Crystal & Symmetry & Method & n(Ir 5d) per atom summed over filled states & Barycentre of the filled part of the Ir 5d band referenced to the Fermi energy [eV] & n(In 5s) per atom summed over filled states & Barycentre of the filled part of the In 5s band referenced to the Fermi energy [eV] & n(In 5p) per atom summed over filled states & Barycentre of the filled part of the In 5p band referenced to the Fermi energy [eV] \\
\hline
CaIr$_{2}$In$_{3}$ & Cmcm, No. 63 & r2SCAN meta-GGA & 8.2 & -2.48 & 1.2 & -6.01 & 2.1 & -3.45 \\